crystal & system & theory & remark & ΔE_overall per atom removed [eV] \\
\hline
amorphous AlF3 (a-AlF3) & reaction Al* + 3 F* + 3 H(Me2amd)(g) → Al vacancy + Al(Me2amd)3(g) + 3 HF(g) (Me2amd = N,N'-dimethylacetamidinate) at a top Al atom (originally bonded to 5 F), 1.39 nm² surface cell & r2SCAN+rVV10 & this method missed its lab check on which materials etch; one site of one small amorphous model & 5.33 \\
amorphous Al2O3 surface with an F coverage of 7.2 nm⁻² & reaction Al* + 3 F* + H2(g) → Al vacancy + AlHF2(g) + HF(g) at a top Al atom (originally bonded to 2 O and 2 F), 1.11 nm² surface cell & HSE06-D3(BJ)//r2SCAN+rVV10 & r2SCAN+rVV10 missed its lab check on which materials etch; one patch of a glass that a learned potential made; the surface is metastable, as it has a lower form & 4.66 \\